Simulation summary

Calculations on Bi3Al2Ga2As [Fmm2] with PBEsol yield a crystallographic density Dx of 6.334 g/cc, an average nearest-neighbor distance of 2.584 Å, an a of 8.725 Å, a b-axis lattice constant of 8.736 Å, a cell parameter along the c axis of 12.32 Å and a mean separation ⟨d⟩ between bismuth and its 4 closest neighbors of 2.733 Å. With LDA, we obtain for PtRu5 [Pmmn] an electronic density of states near the Fermi level (within about 0.4 eV) of 0.952 states/eV per atom. Calculations on the (110) surface of MgO [Fm-3m] (6.0 Å film) with HSE06@PBE yield a calculated band-gap energy of 3.56 eV. When bulk MgO (rock-salt, Fm-3m) is measured, the band gap is 8.0 eV (approximate value). With LDA, we obtain for NiPdSi [P3m1] an electronic density of states near the Fermi level (within about 0.2 eV) of 0.500 states/eV per atom. With LAK, we obtain for the neutral point defect Al(Ni) in Al3Ni2Ti [P-3m1] (24-atom supercell, referenced to the pure elements) (remark: doubtful: it includes the strain energy of another functional's geometry) a defect formation energy of 0.38 eV. Calculations on the neutral point defect V(P) in zinc-blende AlP [F-43m] (54-atom host supercell, P-rich regime) with PET-OMat-S (machine-learned potential) yield a defect formation energy of 3.84 eV. Calculations on Ga2YLaO6 [I-42m] with PBEsol yield a me* of 0.77 m0. Calculations on Cs4HfZrIBr11 [Cm] with PBEsol yield an average distance from I to the nearest atom of 2.849 Å and an average distance from Br to the nearest atom of 2.610 Å.